Compound	System	Theory	Remark	Result
gaseous [VI4]2	-	PBE0-D3(BJ)	a ground state's spin is unsure	V-I bond distance, center to ligand 2.487 Å; IAO charge on the central V 0.82 e; Bader charge of the central V atom 1.45 e; separation of the two central atoms 5.312 Å
gaseous VI2⁺	triplet, cation of: vanadium diiodide	ωB97X-D3(BJ)	-	V–I interatomic distance (central atom to ligand) 2.407 Å; I–V–I angle 113 deg